RPBE on r2SCAN+rVV10 geometries run on MFM capacitor at V = 0 (film: Pca21 Hf0.5Zr0.5O2 (001), both electrodes: Mo (110)), 8-cation-layer monodomain film, cation-ordered, sharp interfaces, bcc Mo electrodes strained to the film lattice, 1/2 excess O per terminal cation at the top interface, P referenced to cubic fluorite and directed toward the top electrode (remark: not checked against measurements; includes any change in the interface's reconstruction) finished: energy change from the stoichiometric interface (relative to O2 at 0 K, uncorrected) = -3.68 eV per O added